Formula, Space group, Case, Functional, Remark, Result
4H-SiC, -, "Si-Ti pair (Si_C–Ti_Si), 4H polytype, charge +1, spin 1/2, on the quasi-cubic site of C and the quasi-cubic site of Si, about C3v symmetry, nucleus: Si with 4 C at 1.84 to 1.98 Å and 1 Ti at 2.57 Å, 4.62 Å from the atom with the most spin, mean of 3 alike", HSE, -, spin density integrated over the atom's Voronoi cell 0.015 electrons; Np↑ − Np↓ in the atom's PAW sphere 0.009 electrons; d contribution to the site's PAW-sphere spin magnetisation 0.002 electrons
non-crystalline In-Zn oxide of metal composition In:Zn = 2:1, -, "In atom (bonded to 6 O; 2.71 Å from the defect) at interstitial H (charge +1; as a hydroxyl; nearest metals In at 2.7 Å, In at 2.8 Å, Zn at 2.8 Å, In at 2.9 Å and In at 3.1 Å)", LAK on r2SCAN geometries, "such values missed their lab check, which had only other elements; a learned potential made the glass", ¹¹⁵In C_Q -256 MHz
initially clean diamond(100)-(2×1) with symmetric dimers after adsorption of 4.0 Cl atoms per nm², -, "removal of one surface atom as CCl(g), 1.01 nm² surface cell", HSE06//r2SCAN+rVV10, not checked against measurements; an upper bound; r2SCAN+rVV10's magnetism here may be an artefact, "minimum removal energy over the sites sampled, any ligands coming from the surface 8.58 eV"
gaseous H3PO3, -, name: phosphonic acid, binary-encounter-Bethe (BEB) theory on G0W0 levels//ωB97X-D3(BJ), not checked against measurements, ionization rate constant Kiz for Maxwellian electrons at Te = 2 eV 7.7e-17 m³/s; ionization rate constant Kiz for Maxwellian electrons at Te = 3 eV 8.7e-16 m³/s; ionization rate constant Kiz for Maxwellian electrons at Te = 5 eV 7.3e-15 m³/s; ionization rate constant Kiz for Maxwellian electrons at Te = 10 eV 4.6e-14 m³/s
As2Se3, C2/m, "interstitial Ag, in the growth that favours it most, with chemical potentials relative to the elements of -0.16 eV for Ag", r2SCAN+rVV10 with HSE06 band edges, a lower state may be missing; the defect may not keep this charge in a larger cell; not checked against measurements, formation energy at the VBM for charge state +2 0.72 eV
aqueous cleavage of the Si-O bond of Si(OH)3-OSO2OH (a cluster model of SiO2 in sulfuric acid) by OH⁻ with N(CH3)4⁺, -, "associative mechanism, 3 additional explicit waters, preformed etchant complex at 1 mol/L", PBE0-D3(BJ)/SMD//B3LYP-D4, "this method missed its lab check; rough, as its top isn't a saddle", Gibbs energy of activation at 25 °C taken as the largest increase from the reactants or any preceding minimum 45.4 kJ/mol; log10 of the Eyring rate constant per bond (s⁻¹) at 25 °C and 1 M preassociated etchant 4.8
low-density amorphous InGaZnO4 (5.24 g/cm³), -, "O atom (of a hydroxyl; neighbours Ga at 1.88 Å (which has 4 O), In at 2.18 Å (6 O); H at 0.969 Å; 0.97 Å from the defect) at interstitial H (charge +1; as a hydroxyl; nearest metals Ga at 2.4 Å, In at 2.6 Å, Zn at 2.7 Å, Ga at 2.9 Å and Zn at 3.4 Å), spectrum broadened by 1 eV, photon energies calibrated using the experimental ZnO peak", r2SCAN with half a core hole, such values missed their lab check; a learned potential made the glass, "rising-edge energy at 0.25 Mb in the O K-edge absorption spectrum 534.12 eV; center of gravity of the O K-edge absorption from 528 to 548 eV 540.21 eV; E_peak (O K-edge XAS, peak 1 of 3) 536.3 eV; O K-edge absorption peak energy (2nd of 3 peaks) 540.3 eV; O K-edge XAS peak energy E_peak (3rd of 3) 546.3 eV"
adsorbate-free Pd (111) facet, -, "Cl atom (bonded to 3 Pd of the surface; one of 2 alike) of reacted Cl2 (split into 2 × Cl (on Pd)), coverage = 0.95/nm2", r2SCAN ΔSCF on r2SCAN+rVV10 geometries, other products may be lower, "EB(Cl 2p3/2) (EF = 0, calibrated to one experimental line) 198.01 eV"
cubic AlAs, -, "O-Si pair (O_As–Si_Al), q = 0, C3v", RPBE at r2SCAN's lattice, -, "mean bond length d_O–Al from the defect O to its 3 nearest Al atoms (64-atom host supercell, 1×1×1 k-mesh) 1.904 Å; mean bond length d_Si–As from the defect Si to its 3 nearest As atoms (64-atom host supercell, 1×1×1 k-mesh) 2.449 Å"
reactant adduct of the vapor-phase abstraction step In(CH3)3 + NH2 → In(CH2)(CH3)2 + NH3, -, multiplicity: doublet, PW6B95-D3(BJ)//ωB97X-D3(BJ), not checked against measurements, H − H(separated reactants) at 298 K -69.9 kJ/mol
perovskite CaTiO3 with 6 Pb for Ca in 8 formula units, -, "one quasi-random cell, stress-free, space group Pmm2, pseudocubic axes a ≤ b ≤ c", r2SCAN+rVV10, "not checked against measurements; functionals give different forms of the perovskite cell; the cell is polar, so this may be a frozen ferroelectric's response; includes local shifts around the defects", ionic polarization P_ion (nominal charges) 68.6 μC/cm²
O_i point defect near the interface of a-Al2O3 on a-In3GaZn2O8, -, "2.8 Å into the amorphous In3GaZn2O8 from interface 1, bonded to 1 In + 1 O + 1 Zn at charge +2, bonded to 1 Al + 2 In + 1 Zn at charge -2, Fermi level at the VBM of amorphous In3GaZn2O8, against O2 molecules", HSE, one site in one model; not converged with the cell's size; not checked against measurements, ΔHf (q = +2) -0.67 eV; ΔHf (q = 0) 0.71 eV